{"formula": "α-cristobalite SiO2(101) with a single-silanol density of 4.9 nm⁻²", "case": "band of the skeletal bend at C bonded to three C and Hf (mixed with the C-C stretch of CH3 bonded to C; the higher in wavenumber of 2 such; 2 modes per cell) at the reacting site after the step O-H* + Hf(MeCp)2Me(OMe) → O-Hf(MeCp)Me(OMe)* + MeCpH, cell area 1.6 nm²", "xc": "PBEsol", "remark": "not checked against measurements; the product may have lower forms; rough, from few k-points", "infrared band strength per cell, summed over the two in-plane axes [km/mol]": 3.1}
{"formula": "Si(100)-(2×1) surface made up of H–Si–Si–NH2 dimers with all NH2 groups on one side of the row", "case": "band of the symmetric N-H stretch of NH2 bonded to Si (4 modes per cell), cell area 1.2 nm²", "xc": "r2SCAN+rVV10", "remark": "not checked against measurements", "infrared intensity I⊥ (per cell, field perpendicular to the surface plane) [km/mol]": 15}
{"formula": "(0001) face of beta-Si3N4 carrying 6.0 NH2 sites and 6.0 NH sites per nm²", "case": "band of the wag of NH2 bonded to Hf and Si (mixed with the twist of NH2 bonded to Hf and Si; antisymmetric Si-N stretch of N bonded to Hf and two Si; the 2nd highest in wavenumber of 4 such; one mode per cell) at the reacting site after the step N-H* + HfI4 → N-HfI3* + HI, cell area 1.5 nm²", "xc": "r2SCAN+rVV10", "remark": "not checked against measurements; the product may have lower forms", "infrared intensity I⊥ (per cell, field perpendicular to the surface plane) [km/mol]": 1.2}
{"formula": "a-InGaZnO4 with 6.9 surface OH sites per nm²", "case": "band of the bend of OH bonded to Ga and In (the higher in wavenumber of 2 such; one mode per cell) at the reacting site after the step O-GaMe2* + H2O → O-GaMe(OH)* + CH4 (earlier: GaMe3 binds at O-H and loses Me as CH4), cell area 1.2 nm²", "xc": "r2SCAN+rVV10", "remark": "not checked against measurements; one small patch, and a learned potential made the glass; the product may have lower forms", "infrared intensity I⊥ (per cell, field perpendicular to the surface plane) [km/mol]": 10}